Cd4 S1 Se3 Te1 Zn1 (space group C2, No. 5), C2 ordered phase, 50% dissimilar pairs / r2SCAN / total energy with respect to the Imm2 configuration with 40% unlike-atom pairs: -0.089 meV/atom